Computed values

compound; space group; functional; density of states within about 0.2 eV of the Fermi level [states/eV per atom]; mean Fermi velocity [10⁵ m/s]
Ga2 In1 Ti1; P4/mmm, no. 123; MS-B86bl; 0.573; 5.422